{"formula": "V2Ru2CoPt3", "sg": "Fmmm, #69", "xc": "r²SCAN", "formation energy per atom [eV/atom]": -0.32}
{"formula": "Gd2S3-type Sc2O3", "xc": "HSE06", "remark": "doubtful: it includes the strain energy of another functional's geometry", "formation energy per atom [eV/atom]": -3.58, "lab value": "Sc2O3 (Ia-3): formation enthalpy -1906.7 kJ/mol (298 K)"}
{"formula": "Cd2SiGePAs3", "sg": "P1, #1", "xc": "HSE06", "formation energy per atom [eV/atom]": -0.19}
{"formula": "PtCu2Sn2", "sg": "P-6m2", "xc": "HSE06", "remark": "doubtful: it includes the strain energy of another functional's geometry", "formation energy per atom [eV/atom]": -0.21}
{"formula": "Ga4Al3NP6", "sg": "R3m, #160", "xc": "r2SCAN+D3(BJ)", "remark": "doubtful: it includes the strain energy of another functional's geometry", "formation energy per atom [eV/atom]": -0.55}
{"formula": "Cd2SnPbPSb3", "sg": "P1, #1", "xc": "PBEsol", "formation energy per atom [eV/atom]": 0.06}
{"formula": "BeAgVO4", "sg": "I-4", "xc": "LDA", "formation energy per atom [eV/atom]": -2.19}
{"formula": "Mg2ZnO3", "sg": "Immm", "xc": "HSE06", "formation energy per atom [eV/atom]": -2.38}
{"formula": "Y3AsTe2", "sg": "P-3m1, #164", "xc": "HSE06", "formation energy per atom [eV/atom]": -1.67}
{"formula": "TiSn2Se6", "sg": "R-3, #148", "xc": "mBEEF", "remark": "doubtful: it includes the strain energy of another functional's geometry", "formation energy per atom [eV/atom]": -0.48}
{"formula": "CsTlZrF6", "sg": "P312, #149", "xc": "BEEF-vdW", "formation energy per atom [eV/atom]": -3.30}
{"formula": "SrCu2Te2", "sg": "I4/mmm", "xc": "PBEsol+D3", "formation energy per atom [eV/atom]": -0.55}